PBEsol gives tetragonal Ga4Co5Mn (space group P4/mmm) an elastic stiffness c13 of 174.0 GPa, an elastic stiffness c33 of 261.4 GPa, an elastic stiffness c44 of 128.3 GPa, a highest spin magnetic moment among all atomic sites of 2.783 μ_B, a ν (Hill average) of 0.313 and a longitudinal sound velocity vl (polycrystalline) of 5.867 km/s. PBEsol gives tetragonal FeMnScB2 (space group I-4m2) an elastic stiffness c13 of 112.8 GPa, an elastic stiffness c33 of 420.9 GPa, an elastic stiffness c44 of 149.2 GPa, a highest spin magnetic moment among all atomic sites of 1.460 μ_B and a ν (Hill average) of 0.349. PBEsol gives rhombohedral BiTaNa2O6 (space group R3) an elastic stiffness c13 of 92.18 GPa, an elastic stiffness c33 of 186.7 GPa, an elastic stiffness c44 of 64.73 GPa and a ν (Hill average) of 0.278. PBEsol predicts that trirutile Ta2ZnO6 has an elastic stiffness c13 of 152.6 GPa, an elastic stiffness c33 of 382.7 GPa, an elastic stiffness c44 of 79.39 GPa, a ν (Hill average) of 0.315, a longitudinal sound velocity vl (polycrystalline) of 6.120 km/s and a polycrystalline transverse sound velocity of 3.182 km/s. PBEsol gives rhombohedral Ni6Pd (space group R-3m) an elastic stiffness c13 of 131.8 GPa, an elastic stiffness c33 of 397.7 GPa, an elastic stiffness c44 of 86.71 GPa, a highest spin magnetic moment among all atomic sites of 0.718 μ_B, a ν (Hill average) of 0.305 and a longitudinal sound velocity vl (polycrystalline) of 6.033 km/s. PBEsol gives trigonal PtPd3Co8Ni4 (space group P3m1) an elastic stiffness c13 of 135.6 GPa, an elastic stiffness c33 of 403.0 GPa, an elastic stiffness c44 of 75.54 GPa, a highest spin magnetic moment among all atomic sites of 1.802 μ_B, an energy of mixing ΔE_mix (reference states: NiCo2Pd and NiCo2Pt, both in space group P3m1) of -1.847 meV per atom and a ν (Hill average) of 0.311. PBEsol predicts that hexagonal ZnAu3 (space group P-6m2) has an elastic stiffness c13 of 134.1 GPa, an elastic stiffness c33 of 236.7 GPa, an elastic stiffness c44 of 36.39 GPa, a ν (Hill average) of 0.416, a longitudinal sound velocity vl (polycrystalline) of 3.398 km/s and a polycrystalline transverse sound velocity of 1.287 km/s. PBEsol gives tetragonal BaLi2SiTe4 (space group I-42m) an elastic stiffness c13 of 18.69 GPa, an elastic stiffness c33 of 35.07 GPa, an elastic stiffness c44 of 13.68 GPa, a ν (Hill average) of 0.287, a longitudinal sound velocity vl (polycrystalline) of 3.176 km/s and a polycrystalline transverse sound velocity of 1.736 km/s.